## gallium antimonide (F-43m, No. 216), under a constant hydrostatic tension of 2 GPa, in tension along [100], other stresses relaxed, stress and strain counted from the hydrostatic state
r2SCAN results
transverse strain (along [010], at 15% tensile strain): -2.6 %
transverse strain (along [010], at 17.5% tensile strain): -2.8 %
transverse strain (along [010], at 20% tensile strain): -3.0 %
transverse strain (along [010], at 22.5% tensile strain): -3.3 %
transverse strain (along [010], at 25% tensile strain): -3.6 %
transverse strain (along [010], at 27.5% tensile strain): -3.9 %

## titanium nitride (Fm-3m, No. 225), ordered alloy with Si substituting for 1 of 8 Ti atoms, neutral Ti7SiN8 cell of symmetry Fm-3m, in tension along [100], other stresses relaxed
r2SCAN results
transverse strain (perpendicular to the load and to [010], at 1% tensile strain): -0.2 %
transverse strain (perpendicular to the load and to [010], at 2.5% tensile strain): -0.4 %
transverse strain (perpendicular to the load and to [010], at 5% tensile strain): -0.8 %
transverse strain (perpendicular to the load and to [010], at 7.5% tensile strain): -1.2 %
transverse strain (perpendicular to the load and to [010], at 10% tensile strain): -1.5 %
transverse strain (perpendicular to the load and to [010], at 12.5% tensile strain): -1.8 %

## scandium trialuminide (Pm-3m, No. 221), L12 structure, under a constant hydrostatic pressure of 8 GPa, in tension along [100], other stresses relaxed, stress and strain counted from the hydrostatic state
r2SCAN results
transverse strain (along [010], at 1% tensile strain): -0.2 %
transverse strain (along [010], at 2.5% tensile strain): -0.4 %
transverse strain (along [010], at 5% tensile strain): -0.8 %
transverse strain (along [010], at 7.5% tensile strain): -1.2 %
transverse strain (along [010], at 10% tensile strain): -1.6 %
transverse strain (along [010], at 12.5% tensile strain): -2.0 %

## SnAg3 (Pmmn, No. 59), D0a structure, axes b < c < a, in tension along [001], other stresses relaxed
r2SCAN results
remark: past the first instability in r2SCAN
transverse strain (perpendicular to the load and to [100], at 17.5% tensile strain): -6.4 %
transverse strain (perpendicular to the load and to [100], at 20% tensile strain): -7.4 %
transverse strain (perpendicular to the load and to [100], at 22.5% tensile strain): -8.3 %
transverse strain (perpendicular to the load and to [100], at 25% tensile strain): -9.3 %
transverse strain (perpendicular to the load and to [100], at 27.5% tensile strain): -10.4 %

## PtAl2 (Fm-3m), fluorite-type structure, under a constant hydrostatic pressure of 4 GPa, in tension along [100], other stresses relaxed, stress and strain counted from the hydrostatic state
r2SCAN results
transverse strain (along [010], at 1% tensile strain): -0.4 %
transverse strain (along [010], at 2.5% tensile strain): -1.0 %
transverse strain (along [010], at 5% tensile strain): -1.9 %
transverse strain (along [010], at 7.5% tensile strain): -2.9 %

## Pd (Fm-3m), in tension along [111], other stresses relaxed
r2SCAN results
remark: a lower, probably false magnetic state was set aside; past the first instability in r2SCAN
transverse strain (along [1-10], at 22.5% tensile strain): -3.8 %
transverse strain (along [1-10], at 25% tensile strain): -4.0 %
transverse strain (along [1-10], at 27.5% tensile strain): -4.1 %
transverse strain (along [1-10], at 30% tensile strain): -4.2 %
transverse strain (along [1-10], at 32.5% tensile strain): -4.3 %
transverse strain (along [1-10], at 35% tensile strain): -4.4 %

## BeO (P63mc), wurtzite structure, in tension along [10-10], other stresses relaxed
r2SCAN results
transverse strain (along [-12-10], at 13.2% tensile strain): -1.6 %
transverse strain (along [-12-10], at 14.1% tensile strain): -1.6 %
transverse strain (along [-12-10], at 14.6% tensile strain): -1.6 %
transverse strain (along [-12-10], at 14.8% tensile strain): -1.6 %
transverse strain (along [-12-10], at 15% tensile strain): -1.6 %

## tungsten (Im-3m, No. 229), ordered alloy with Zn substituting for 1 of 16 W atoms, neutral W15Zn cell of symmetry Pm-3m, in tension along [100], other stresses relaxed
r2SCAN results
transverse strain (along [010], at 1% tensile strain): -0.3 %
transverse strain (along [010], at 2.5% tensile strain): -0.7 %
transverse strain (along [010], at 5% tensile strain): -1.4 %
transverse strain (along [010], at 7.5% tensile strain): -2.2 %
transverse strain (along [010], at 10% tensile strain): -3.0 %
transverse strain (along [010], at 12.5% tensile strain): -3.9 %

## niobium nitride (Fm-3m, No. 225), in tension along [210], other stresses relaxed
r2SCAN results
remark: in r2SCAN the structure is unstable, or nearly so, even before it's strained
transverse strain (along [001], at 6.9% tensile strain): -1.0 %
transverse strain (along [001], at 7.5% tensile strain): -1.1 %

## Ni (Fm-3m), in tension along [100], other stresses relaxed
PBEsol results
remark: past the first instability in PBEsol
transverse strain (perpendicular to the load and to [010], at 15% tensile strain): -3.8 %
transverse strain (perpendicular to the load and to [010], at 17.5% tensile strain): -4.3 %
transverse strain (perpendicular to the load and to [010], at 20% tensile strain): -4.8 %
transverse strain (perpendicular to the load and to [010], at 22.5% tensile strain): -5.1 %
transverse strain (perpendicular to the load and to [010], at 25% tensile strain): -5.4 %
transverse strain (perpendicular to the load and to [010], at 27.5% tensile strain): -5.7 %

## gallium arsenide (F-43m, No. 216), ordered alloy with Bi substituting for 1 of 8 As atoms, neutral Ga8As7Bi cell of symmetry F-43m, in tension along [111], other stresses relaxed
r2SCAN results
transverse strain (perpendicular to the load and to [1-10], at 15% tensile strain): -1.4 %
transverse strain (perpendicular to the load and to [1-10], at 16.2% tensile strain): -1.4 %
transverse strain (perpendicular to the load and to [1-10], at 17.5% tensile strain): -1.4 %